r²SCAN+rVV10 gives Fe4Ir in I4/m, no. 87 a largest atomic moment of 2.93 μB, a magnetisation of 2.26 T, a size of the spin polarisation at Fermi level of 12 % and a lead of parallel spins over the best other order of 216 meV per magnetic atom.